1. HfSnS3 (Pnma, No. 62), for T = 600 K: r²SCAN+rVV10 frequency below which heat is carried in 100 nm grains (50%) 57 cm-1, frequency below which heat is carried in 100 nm grains (90%) 122 cm-1
2. Sr6YCr(BO3)6 (R-3, No. 148), for T = 300 K: r²SCAN+U frequency below which heat is carried in 100 nm grains (50%) 58 cm-1, frequency below which heat is carried in 100 nm grains (90%) 169 cm-1
3. Zn2Sn2Sb3As (C2, No. 5), for T = 600 K: r²SCAN+rVV10 frequency below which heat is carried in 100 nm grains (50%) 44 cm-1, frequency below which heat is carried in 100 nm grains (90%) 95 cm-1
4. Hf2ZrPt4Sb4 (I-42m, No. 121), for T = 300 K: DFT-r2SCAN frequency below which heat is carried in 100 nm grains (50%) 56 cm-1, frequency below which heat is carried in 100 nm grains (90%) 133 cm-1
5. Sr3Al2As4 (C2/c), at 600 K: r²SCAN+rVV10 frequency below which heat is carried in 100 nm grains (50%) 45 cm-1, frequency below which heat is carried in 100 nm grains (90%) 134 cm-1
6. Ca4RhO6 (R-3c), at 600 K: DFT-r2SCAN frequency below which heat is carried in 100 nm grains (50%) 94 cm-1, frequency below which heat is carried in 100 nm grains (90%) 302 cm-1
7. Ba4NiSbO8 (Cmmm, No. 65), for T = 600 K: r²SCAN+U frequency below which heat is carried in 100 nm grains (50%) 58 cm-1, frequency below which heat is carried in 100 nm grains (90%) 281 cm-1
8. Ca12Be17O29 (F-43m, No. 216), for T = 600 K: DFT-r2SCAN frequency below which heat is carried in 100 nm grains (50%) 77 cm-1, frequency below which heat is carried in 100 nm grains (90%) 164 cm-1
9. Ce3AgSiS7 (P6_3, No. 173), for T = 300 K: DFT-r2SCAN frequency below which heat is carried in 100 nm grains (50%) 45 cm-1, frequency below which heat is carried in 100 nm grains (90%) 99 cm-1
10. ZnNiFeF6 (P42nm), at 300 K: r²SCAN+U frequency below which heat is carried in 100 nm grains (50%) 88 cm-1, frequency below which heat is carried in 100 nm grains (90%) 203 cm-1
11. Zn2PtO4 (Imma, No. 74), for T = 300 K: DFT-r2SCAN frequency below which heat is carried in 100 nm grains (50%) 80 cm-1, frequency below which heat is carried in 100 nm grains (90%) 230 cm-1
12. Sc3RhO6 (R-3, No. 148), for T = 300 K: DFT-r2SCAN frequency below which heat is carried in 100 nm grains (50%) 115 cm-1, frequency below which heat is carried in 100 nm grains (90%) 260 cm-1
13. BaBe(PO4)F (Cc, No. 9), for T = 300 K: DFT-r2SCAN frequency below which heat is carried in 100 nm grains (50%) 77 cm-1, frequency below which heat is carried in 100 nm grains (90%) 492 cm-1
14. Sc2Se2S (Immm), at 300 K: DFT-r2SCAN frequency below which heat is carried in 100 nm grains (50%) 91 cm-1, frequency below which heat is carried in 100 nm grains (90%) 199 cm-1
15. Sn3O4 (Pbam), at 300 K: DFT-r2SCAN frequency below which heat is carried in 100 nm grains (50%) 68 cm-1, frequency below which heat is carried in 100 nm grains (90%) 232 cm-1
16. BaMnAsF (P4/nmm), at 300 K: DFT-r2SCAN frequency below which heat is carried in 100 nm grains (50%) 67 cm-1, frequency below which heat is carried in 100 nm grains (90%) 171 cm-1